HSE03 gives orthorhombic Na3FeO4 (space group Pmn21, orthorhombic) ((001) in-plane biaxial strain of +1.6%) a largest spin moment on one atom of 2.496 μB. HSE06 predicts that tetragonal FeGa2Se4 (space group I-42m, tetragonal) has a net magnetic moment of 0.0 μB per atom. LDA gives Cs4GaVAs4 (space group I222) (remark: doubtful: it includes the strain energy of another functional's geometry) a formation energy of -0.5 eV per atom. PBEsol gives hexagonal Sc3Al (space group P63/mmc, hexagonal) a density of states within about 0.2 eV of the Fermi level of 1.563 states/eV per atom.